HSE run on tetragonal BiFeO4 (space group I4_1/a), P = 6 GPa (remark: doubtful: the result may owe much to the strain of another method's geometry) finished: magnetization M = 0.51 μB/atom
r²SCAN run on NbTa5Mo6 (space group Immm), +3.6% shear strain between [001] and [010] finished: density of states N(E) averaged over approximately EF ± 0.4 eV = 0.716 states/eV per atom, E(ε) − E(0) = 3.939 meV/atom, shearing stress = 2.150 GPa
r²SCAN run on orthorhombic RhCu3Y2B4C2 (space group C222) finished: average volume per atom = 11.7 Å3/atom
SCAN run on tetragonal CoRhV2 (space group P4/mmm), cell parameters taken from V2RhPt finished: density of states N(E) averaged over approximately EF ± 0.2 eV = 1.236 states/eV per atom, average vF = 3.265 10⁵ m/s